| Crystal | Space group | Case | Method | Remark | Density of electronic states g(E) within roughly 0.4 eV on either side of the Fermi level [states/eV per atom] |
|---|---|---|---|---|---|
| VPt4Pd2 | C2/m, #12 | neutral vanadium on the Pt site (next to 3 Pd, 8 Pt and 1 V), 28 atoms per supercell | HSE | - | 0.650 |
| Sc6RuP2 | P31m, #157 | Hf replacing Sc (11-fold site), sublattice concentration 1/18 | r²SCAN+SOC | - | 0.858 |
| ordered Sn0.125Ge0.8125Si0.0625 | Cm, #8 | - | AM05 | - | 0.051 |
| NbW3S6Te2 | Cm, #8 | neutral vacant S site (site 3 of 6), 24 atoms per supercell | r²SCAN+D3(BJ) | doubtful: the average over energy may be far from the value at the Fermi level itself, and can even change the other way | 0.160 |